Simulation summary

delafossite LaCuO2 (R-3m), W_Cu, 1 in 8 / HSE06 hybrid DFT (remark: doubtful: differences from other cells or methods may come from unequal k-meshes, smearings or other settings) / largest local magnetic moment (spin contribution) 0.892 μB
HfMoO4 (I41/amd) / SOGGA / largest local magnetic moment (spin contribution) 1.737 μB
K3LiIrO4 (C2/c) / r2SCAN+D3(BJ)-ATM / largest local magnetic moment (spin contribution) 1.368 μB
BeTe (F-43m), Pd substituting for Be, 1 in 27 / r2SCAN+rVV10 / largest local magnetic moment (spin contribution) 0.574 μB
ZrTiF6 (R-3m), Nb substituting for Zr, 1 in 4 / DFT-LDA / largest local magnetic moment (spin contribution) 1.339 μB
trigonal Rb2LiCrI6 (P-3m1), (10-10) slab, 20.5 Å film / DFT-LDA / largest local magnetic moment (spin contribution) 2.834 μB
trigonal BaMnPtO6 (P312) / PBEsol+SOC / largest local magnetic moment (spin contribution) 2.032 μB / largest orbital moment magnitude on any atom 0.079 μB
triclinic Li2TlMnBr6 (P-1), (100) slab, 5.2 Å film / HSEsol / largest local magnetic moment (spin contribution) 4.048 μB
Gd2O3, (0001) slab, about 12 Å thick / HSEsol / largest local magnetic moment (spin contribution) 6.854 μB
monoclinic CsVP2S7 (C2) / SOGGA11 / largest local magnetic moment (spin contribution) 1.724 μB
hexagonal TaCrAlC (P-6m2), (11-20) slab, 6.0 Å film / r2SCAN meta-GGA (remark: doubtful) / largest local magnetic moment (spin contribution) 2.676 μB
Ba8AgAs5 (I-4), Ge substituting for As (site 1 of 2), 10% Ge / r2SCAN meta-GGA (remark: doubtful: differences from other cells or methods may come from unequal k-meshes, smearings or other settings) / largest local magnetic moment (spin contribution) 0.512 μB
β-RbCrCl3 (C2/m), (100) slab, 18.0 Å film / HSE06 hybrid DFT (remark: not the ground state) / largest local magnetic moment (spin contribution) 3.617 μB
monoclinic VPt3S3Se5 (Cm), 2D sheet, 2 layers / GAM / largest local magnetic moment (spin contribution) 1.452 μB
NiSiO3 (C2/c), (001) surface, 4.9 Å film / HSE06 hybrid DFT / largest local magnetic moment (spin contribution) 1.749 μB
tetragonal Co2PtNi (I4/mmm), (100) slab, 3.6 Å film / LDA+SOC / largest local magnetic moment (spin contribution) 1.880 μB / largest orbital moment magnitude on any atom 0.102 μB